Calculated properties

Crystal, Space group, Case, Theory, Remark, Result, expt.
zirconia, #12, at the lattice parameters of TiO₂, optB88-vdW, "doubtful: a control may not isolate what it is meant to, or may not be quite as described", harmonic mean of the directional hole effective masses 3.402 m_e, -
TeSe₃, #123, -, LDA, without LO-TO splitting, highest Γ-point phonon frequency 173 cm^-1, -
Ag₃Ni₃Sn₂, #99, -, r2SCAN, -, DOS within ~0.2 eV of EF 0.571 states/eV per atom, -
D022 tantalum trialuminide, #139, +1% uniaxial strain parallel to [110], EAM (force field), without LO-TO splitting, highest Γ-point phonon frequency 276 cm^-1, -
Cs₂MgH₂F₂, #139, "uniaxially strained by +3% along [001], zero transverse strain", HSE06@PBE, -, calculated minimum direct band gap 4.867 eV, -
CaMg2As2, P-3m1, -, r2SCAN, -, CBM effective mass 0.38 m_e, -
ordered ZnSn₀.₅Ge₀.₅O₃, #146, -, MACE-MPA-0+D3(BJ) (machine-learned potential), -, E_f -1.75 eV per atom, -
PdNiSi₂, #11, "biaxially strained by +1% in the (001) plane, cell otherwise fixed", PBEsol, -, DOS within ~0.2 eV of EF 0.325 states/eV per atom; E_strain 3.110 meV/atom; average in-plane stress (tensile positive) 3.791 GPa, -
InMnO₃, #185, -, PBE+U, -, lattice parameter along the a axis 6.007 angstrom; cell parameter along the c axis 11.62 angstrom, "a = 5.876, c = 11.472 Å (hexagonal YMnO3 type)"
Ti4Al3Ru, Im-3m, -, r2SCAN, doubtful, volume per atom 15.6 Å³ per atom, -
InGa3As2Sb2, Cmm2, +1% biaxial strain in the (001) plane, PBE, without LO-TO splitting, highest Γ-point phonon frequency 216 cm^-1, -
CaCuSnO₄, #107, -, SevenNet-l3i5 (machine-learned potential), -, volume per atom 12.1 Å³ per atom, -
AuGaNI, #160, -, PET-OMAD-S (machine-learned potential), -, volume per atom 20.6 Å³ per atom, -
ScSnSe₂I, #119, +2% uniaxial strain parallel to [001], LDA, -, E_strain 2.396 meV/atom; uniaxial stress σ (positive in tension) 1.231 GPa, -
Cd₃CS, #47, -, RPBE, -, DOS within ~0.2 eV of EF 0.069 states/eV per atom, -
AgInPBr, #10, at 3 GPa, r2SCAN, -, DOS within ~0.4 eV of EF 0.228 states/eV per atom, -